Simulation summary

Calculations on Fe₄CoPt₃ [I4/mmm] with r2SCAN meta-GGA yield an abs(m_spin) on Fe (SOC) of 3.23 Bohr magnetons, an abs(m_spin) on Co (SOC) of 1.92 Bohr magnetons, an abs(m_spin) on Pt (SOC) of 0.39 Bohr magnetons and a net spin magnetisation including spin-orbit coupling of 15.43 μB per formula unit. With r2SCAN meta-GGA, we obtain for YRh₄GaSn₂ [R3̄m] a Fermi-level density of states of 0.53 per eV per atom. Calculations on Ag2ZnNiF6 [P-1] with r²SCAN+U yield a Pugh ratio (K/G) of 5.90, a longitudinal sound velocity of 4.46 km/s, a shear wave velocity of 1.66 km/s, a Debye-averaged speed of sound of 1.88 km/s, a TD of 243 K and a minimum phonon thermal conductivity of 0.81 W/m-K. Calculations on Ac₂Te₂S [Cmc2₁] with r²SCAN+rVV10 yield an Ac 6d orbital occupancy per atom of 1.8, an Ac 5f orbital occupancy per atom of 0.4, a mean energy of the filled actinium 5f states measured from the valence band edge of -2.33 eV, a Te 5s orbital occupancy per atom of 1.6, a mean energy of the filled tellurium 5s states measured from the valence band edge of -9.76 eV and a Te 5p orbital occupancy per atom of 4.5. Calculations on Ca₂B₅ [C2/c] with r2SCAN meta-GGA yield a plasma frequency of 2.02 eV, a r.m.s. Fermi speed of 2.68 ×10⁵ m/s, a resistivity–mean free path product (ρλ) of 35.3 ×10⁻¹⁶ Ω m², a lowest plasma frequency ωp of 1.60 eV, a largest principal value of ωp of 2.30 eV and a resistivity × MFP along the best axis of 29.2 ×10⁻¹⁶ Ω m². Calculations on LaCrAl5 [P4/mmm] with r2SCAN meta-GGA yield a stiffness coefficient c11 of 146 GPa, a stiffness coefficient c12 of 11.9 GPa, a stiffness coefficient c13 of 47.4 GPa, a stiffness coefficient c33 of 135 GPa, a stiffness coefficient c44 of 60.6 GPa and a stiffness coefficient c66 of 39.1 GPa. With r2SCAN meta-GGA, we obtain for Ca₂Au₃Sn₂ [R3̄m] a Fermi-level density of states of 0.32 per eV per atom. With r2SCAN meta-GGA, we obtain for CrPd8Pt2 [C2/m] a N_3d(EF) of Cr in states/(eV·Cr atom) of 1.81, a N_4d(EF) of Pd in states/(eV·Pd atom) of 1.20 and a N_5d(EF) of Pt in states/(eV·Pt atom) of 1.55. Calculations on tetragonal SrCuO₂ with HSE06 hybrid DFT yield an electron effective mass along the lightest direction of 0.52 m_0, an n-type DOS effective mass of 2.1 m_0, a CB effective density of states at 300 K of 7.5e+19 cm⁻³, a valence-band hole effective mass of 0.65 m_0, a smallest principal hole effective mass of 0.44 m_0 and an effective hole mass for density of states calculations of 3.4 m_0. With r2SCAN meta-GGA, we obtain for Ta₂Ru₅B₂P [P4/mbm] a tantalum electric field gradient (Vzz) of 24.8 ×10²¹ V/m², a (Vxx − Vyy)/Vzz at the Ta site of 0.79, a Ta quadrupolar coupling constant CQ (absolute value) of 1903 MHz, a Ta NQR frequency ν_NQR (highest line) of 381 MHz, a boron electric field gradient (Vzz) of -0.19 ×10²¹ V/m² and a (Vxx − Vyy)/Vzz at the B site of 0.23. With r2SCAN meta-GGA, we obtain for Sr₂ZnGe₂Si [P6₃/mmc] a Zn quadrupolar coupling constant CQ (absolute value) of 36.6 MHz, a Zn NQR frequency ν_NQR (highest line) of 11.0 MHz, a germanium electric field gradient (Vzz) of -7.00 ×10²¹ V/m², a (Vxx − Vyy)/Vzz at the Ge site of 0.00, a Ge quadrupolar coupling constant CQ (absolute value) of 33.2 MHz and a Ge NQR frequency ν_NQR (highest line) of 5.53 MHz. Calculations on Sr₃CuNb₂O₉ [C2/m] with r²SCAN+U yield a calculated Eg of 2.44 eV. With r²SCAN+SOC, we obtain for YVO₄ (yttrium orthovanadate) [P4/nbm] a spin splitting of the valence band of 0.00 meV, a k-linear spin-splitting coefficient of the valence band of 0.00 eV Å, a spin-splitting energy ΔE (CB) of 0.00 meV and a spin-splitting parameter α of the conduction band of 0.00 eV Å. Calculations on Ba₂Zn₂(PO₄)₂(TeO₃) [P2₁/c] with r2SCAN meta-GGA yield a nearest-neighbour P–O distance of 1.53 Å, a nearest-neighbour Te–O distance of 1.83 Å, a nearest-neighbour Zn–O distance of 1.91 Å and a nearest-neighbour Ba–O distance of 2.62 Å. With r²SCAN+rVV10, we obtain for Cs₂RuBr₅Cl [I4mm] an average atomic basin volume of cesium from Bader analysis of 35.7 Å3, an average atomic basin volume of ruthenium from Bader analysis of 13.8 Å3, an average atomic basin volume of bromine from Bader analysis of 34.9 Å3 and an average atomic basin volume of chlorine from Bader analysis of 30.7 Å3. With r²SCAN+rVV10, we obtain for Rb₃TlNp₂Se₆ [C2/m] a Rb 4p orbital occupancy per atom of 6.0, a mean energy of the filled rubidium 4p states measured from the valence band edge of -11.10 eV, a Tl 6s orbital occupancy per atom of 1.9, a mean energy of the filled thallium 6s states measured from the valence band edge of -4.09 eV, a Tl 6p orbital occupancy per atom of 1.1 and a Np 6d orbital occupancy per atom of 2.3.